{"compound": "amorphous InGaZnO4", "system": "Zn atom (bonded to 4 O; 3.85 Å from the defect) at an O vacancy (charge +2; the missing O was bonded to 1 In, 1 Ga and 1 Zn; nearest metals Ga at 2.1 Å, Zn at 2.1 Å, In at 2.5 Å, Ga at 3.0 Å and Zn at 3.4 Å)", "method": "HSE06 on r2SCAN geometries", "remark": "such values missed their lab check; a learned potential made the glass", "⁶⁷Zn quadrupole coupling constant (C_Q) [MHz]": 19.7}